* Ir(111), with a quarter layer of O in fcc hollows (2×2), surface Ir atom (bonded to H and 9 Ir, and to Si of the adsorbate; 1.1 Å below the adsorbate-free surface's top heavy atom) beside reacted SiH2 (split into SiH (on Ir and O) and H (on Ir)), coverage 0.98 per nm²: r2SCAN+rVV10 (remark: other products may be lower) bond length d(Ir-H) 1.61 Å, Ir-Ir bond length (min) 2.71 Å, max. Ir-Ir bond distance 2.79 Å, Ir–Si bond length to the adsorbate 2.42 Å